DFT results

| compound | space group | system | theory | product of resistivity and electron mean free path along the c direction [10⁻¹⁶ Ω m²] |
|---|---|---|---|---|
| tetragonal ZrSc$_4$ | I4/m, no. 87 | - | DFT (r2SCAN) | 17.04 |
| tetragonal Au$_2$Y$_3$Si | P4/mmm, no. 123 | with the lattice vectors of Y$_3$Au$_2$Ga | DFT-PBEsol | 21.94 |
| MgAgZn2 | P4/mmm | on the lattice of MgPdZn2 | DFT (r2SCAN) | 9.035 |
| tetragonal RuTiHfN$_3$ | I4mm, no. 107 | - | DFT-PBEsol | 62.87 |
| trigonal Y$_3$SeS$_2$ | P$\bar{3}$m1, no. 164 | - | DFT (r2SCAN) | 13.84 |
| TiVB4 | P6/mmm | - | DFT (r2SCAN) | 10.42 |
| Mo2Ru3 | I4/mmm | on the lattice of V2Ru3 | DFT (r2SCAN) | 15.24 |
| tetragonal GaCu$_2$BaGe | I$\bar{4}$m2, no. 119 | - | DFT (r2SCAN) | 30.21 |